SiClF3 [Cmc21], at 4 GPa; rVV10; volume 14.6 Å³/atom
NaCaLuF6 [P3]; DD-r2SCANH; computed band gap 12.63 eV
trigonal C5 Si3 Ti1 V1 [P3m1], constrained to the TiSi3TaC5 lattice; GAM; net magnetic moment 0.09 μB/atom
orthorhombic Co1 Mn1 Ni6 [Pmm2]; SevenNet-l3i5 (machine-learned potential) (remark: without LO-TO splitting); highest zone-center phonon frequency 302 cm-1
monoclinic S2 Se3 Te1 W3 [Cm], +2.25% shear, axes [100] and [010]; HSE06+D3; mean distance to the nearest neighbour 2.462 Å; shortest distance from Se to its first shell of neighbours 2.504 Å; longest distance from Se to its first shell of neighbours 2.536 Å
monoclinic C11H7N [P21]; HSE06+D3(BJ); computed smallest direct gap 3.457 eV; hole mass (harmonic mean over directions) 2.536 m_e
hexagonal Ga2 Ge1 O6 Zn1 [P-6m2]; HSE06; computed band gap 0.00 eV
triclinic C10H5ClO3 [P-1], P = 6 GPa; r2SCAN+D3(BJ) (remark: doubtful); hole mass (harmonic mean over directions) 6.690 m_e
rhombohedral Cu1 Ni2 Sn3 [R-3c]; r2SCAN; elastic constant C33 175.3 GPa; elastic constant C44 77.69 GPa; Poisson's ratio (Hill average) 0.314; longitudinal speed of sound in a polycrystal 4.593 km/s; transverse speed of sound in a polycrystal 2.390 km/s; elastic Debye temperature 307.1 K
monoclinic Al1 In3 S4 [C2/m], Cm ordering, 0% unlike pairs; PBEsol; density 4.613 g/cm³; mean distance to the nearest neighbour 2.424 Å; lattice constant a 8.884 Å; lattice constant b 7.750 Å; lattice constant c 11.31 Å; β of the conventional cell 112.6 °
tetragonal Hf1 O4 Pb2 [I4/mmm]; PBEsol; volume 15.2 Å³/atom
Sn8GaN4 [I4/m]; r2SCAN; density of states within about 0.4 eV of the Fermi level 0.307 states/eV per atom